According to r2SCAN+SOC, a gallium substitutional on germanium in BaSrPtGe (R3m) (1 in 7) has a substitution energy E$_{sub}$ of 0.22 eV.
According to PBEsol, a nickel substitutional on copper (site 2 of 2) in Cu$_3$Zn (I4/mmm) (1 in 24) has a substitution energy E$_{sub}$ of -0.14 eV.
At the r2SCAN level, an antimony substitutional on tellurium in Sc$_2$GeTe (R3m) (1 in 7) shows a substitution energy E$_{sub}$ of 1.11 eV.
At the MACE-MPA-0 (machine-learned potential) level, V substituting for W in TaWMoP3 (R3) (1 in 4) shows a substitution energy E$_{sub}$ of -0.79 eV.